Computed values

formula, symmetry, case, functional, remark, result
Al₂Ni₃, Fdd2, "Pt dopant on a Ni site (site 1 of 2), site fraction 1/18", DFT (r2SCAN), -, lattice constant a 8.445 Å; b 11.99 Å; c-axis length 4.635 Å; mean dopant–neighbour distance over the 12 closest atoms 2.620 Å; volume change per atom 1.676 %
Ba2PdGe, R3m, "(11-20) surface, 6.7 Å film", DFT (r2SCAN), -, work function 2.58 eV
Ge₃La₂Rh₄Zn, P4̄m2, "neutral Rh antisite on the Ge site (4-fold site), 30-atom cell, chemical potentials of the pure elements", hybrid DFT (HSE06), doubtful: it includes the strain energy of another functional's geometry, ΔEf 1.15 eV
(110)-oriented Cu₄PdPt₄ surface, I4/mmm, slab thickness = 11.3 Å, DFT (r2SCAN), -, E_surf 2.01 J/m²
CSScY, R3m, -, DFT (r2SCAN), -, cell volume per atom 17.1 A^3/atom
Nb6PtGa, I4/mmm, "(100) surface, 9.5 Å film", DFT (PBEsol), -, work function 4.67 eV
(100)-oriented RuSeSn surface, P2₁/c, slab thickness = 11.8 Å, r²SCAN+SOC, -, electron affinity (EA) 3.92 eV
ordered Ag₂Se₀.₂₅Te₀.₇₅, P1, "neutral Ag vacancy (next to 3 Ag and 3 Te), 24-atom cell, chemical potentials of the pure elements", DFT (LDA), doubtful: it includes the strain energy of another functional's geometry, ΔEf 0.61 eV
Hg3Zn2Te5, R3m, "(11-20) surface, 9.0 Å film", DFT (LDA), doubtful: it includes the strain energy of another functional's geometry, E_surf 0.28 J/m²
FeGa, R3̄m, "Si dopant on a Fe site (site 1 of 3), site fraction 1/13", DFT (r2SCAN), -, lattice constant a 12.54 Å; c-axis length 7.578 Å; mean dopant–neighbour distance over the 12 closest atoms 2.531 Å; volume change per atom -0.439 %
SrCuZn2Ga, Imm2, "(100) surface, 8.5 Å film", r²SCAN+D3(BJ)-ATM, -, work function 3.49 eV
LaCrF6, Fm-3m, "(001) surface, 12.6 Å film", DFT (PBEsol), -, largest single-site spin moment (m_max) 2.480 μ_B
C₂Hf₅N₄V, P3m1, "neutral N antisite on the C site (next to 3 Hf and 3 V), 48-atom simulation cell", hybrid DFT (HSE06), doubtful, cell spin magnetic moment 1.667 μ_B; largest single-site spin moment (m_max) 1.871 μ_B
(100)-oriented Ag₂In₂Sn surface, P4/mbm, slab thickness = 8.2 Å, hybrid DFT (HSE06), doubtful: it includes the strain energy of another functional's geometry, E_surf 0.53 J/m²
BaCd₄Pt₂, P4₂/mnm, "In dopant on a Cd site, site fraction 1/16", DFT (r2SCAN), -, lattice constant a 8.448 Å; c-axis length 4.460 Å; mean dopant–neighbour distance over the 9 closest atoms 3.002 Å; volume change per atom 0.278 %
(110)-oriented HfIrMoZr surface, F4̄3m, slab thickness = 11.5 Å, r²SCAN+SOC, -, mean density of states in a window of roughly ±0.2 eV centred on EF 0.888 states/eV per atom
Sc6TaO12, R-3, "(10-11) surface, 11.8 Å film", SevenNet-l3i5 (machine-learned potential), "doubtful: the cells may differ in a second way, such as a distortion that only some of them made, so their differences needn't come from the stated change", E_surf 0.99 J/m²
Ag₂AlMn₂S₆, -, "(010) film, ~10 Å thick, indexed on the ordered crystal's axes, outermost S replaced by Te", DFT (r2SCAN), -, work function 5.08 eV
Y2ScAlN4, I-4, -, DFT (LDA), doubtful: it includes the strain energy of another functional's geometry, ΔHf -1.68 eV atom⁻¹
C₄HfMoZr₂, R3m, -, MACE-MPA-0 (machine-learned potential), -, stiffness matrix element C44 193.6 GPa; Hill-averaged Poisson ratio 0.249; aggregate compressional wave velocity VP 7.845 km/s; aggregate shear-wave velocity VS 4.532 km/s; Debye temperature ΘD from the average sound velocity 649.1 K
CrMoV₂, Fm3̄m, -, OFR2, -, mean density of states in a window of roughly ±0.4 eV centred on EF 1.033 states/eV per atom
GaIn₇S₃Se₅, P3m1, "P dopant on a S site (site 3 of 3), site fraction 1/12", r²SCAN50, -, calculated highest occupied to lowest unoccupied eigenvalue gap 2.163 eV; cell spin magnetic moment 1 μ_B; largest single-site spin moment (m_max) 0.446 μ_B
K2SnBr4, C2/m, -, DFT (PBEsol), -, cell volume per atom 34.3 A^3/atom
Al₃Co₃Cu, Cm, -, DFT (PBEsol), doubtful, net spin moment 0.34 μ_B/atom
RbFeS2, C2/c, "(001) surface, 9.5 Å film", DFT (PBEsol), -, valence band maximum below the vacuum level 4.52 eV
FeGaMn₂, Fm3̄m, "neutral Mn vacancy, 32-atom simulation cell", DFT (r2SCAN), -, mean density of states in a window of roughly ±0.4 eV centred on EF 0.666 states/eV per atom; near-EF spin polarization -15.95 %; cell spin magnetic moment 65.77 μ_B; largest single-site spin moment (m_max) 3.534 μ_B
NbSi7C8, P-4m2, -, N12, -, mean density of states in a window of roughly ±0.4 eV centred on EF 0.262 states/eV per atom
Na2HOBr, P21/m, "(010) surface, 7.4 Å film", r²SCAN+D4, -, calculated direct band gap 4.360 eV
monoclinic arsenic triselenide, P2₁/c, "Co dopant on an As site (site 1 of 2), site fraction 1/16", rVV10, -, energy of substitution 1.04 eV
Pd2B, Pnnm, "Al substituting for Pd, 1 in 16", MS0, doubtful: it includes the strain energy of another functional's geometry, energy of substitution 0.64 eV
Br₃ClH₂Sc₂, P3m1, "Te dopant on a Br site (site 3 of 3), site fraction 1/12", r²SCAN+D3(BJ), -, lattice constant a 3.553 Å; c-axis length 13.84 Å; mean dopant–neighbour distance over the 6 closest atoms 2.952 Å; volume change per atom 1.610 %
Ag₃Cu₂Pd₂, Cm, -, PET-OMat-S (machine-learned potential), -, Hill-averaged shear modulus GH 33.34 GPa; Young's modulus E in the Hill approximation 91.62 GPa; frequency of the highest optical mode at Γ in the computed cell 186.0 cm⁻¹; mixing energy relative to Pd₂Ag₅ and Pd₂Cu₅ in the C2/m structure 54.57 meV per atom; Hill-averaged Poisson ratio 0.374; aggregate compressional wave velocity VP 4.021 km/s